Within HSE06 ΔSCF on r2SCAN+rVV10 geometries, a surface Hf atom (bonded to 6 O, and to N of the adsorbate; 1.8 Å below the adsorbate-free surface's top heavy atom; one of 2 alike) beside the adsorbed product of the step O-Hf(NMe2)3* + H2O → O-Hf(NMe2)2(OH)* + HNMe2 (earlier: Hf(NMe2)4 binds at O-H and loses NMe2 as HNMe2) on surface-hydroxylated m-HfO<sub>2</sub>(-111) (2.3 OH_t and 2.3 OH_br per nm²) (adsorption density 0.76 nm⁻²) (remark: its lab check passed, but had no case like this; the product may have lower forms; less sure for a transition metal in a compound) is found to have a ΔBE(Hf 4f7/2) vs. the substrate peak of 0.03 eV.
A Hf atom (bonded to 4 I, and to O of the surface) of intact adsorbed HfI4 on α-cristobalite SiO<sub>2</sub>(101) surface with 4.9 single silanol groups per nm² (adsorption density 0.61 nm⁻²) was studied in HSE06 ΔSCF on r2SCAN+rVV10 geometries (remark: not checked against measurements; less sure for a transition metal in a compound), where its Hf 4f7/2 BE shift from Hf with 4 bonded I neighbors in HfI<sub>4</sub> vapor equals -0.56 eV.